Calculated properties

DFT (PBE) run on RhSc8 (P-62m, #189) finished: formation energy = -0.21 eV per atom
r2SCAN meta-GGA run on SnHf2O6 (Pnnm, #58) finished: volume = 12.4 Å³ per atom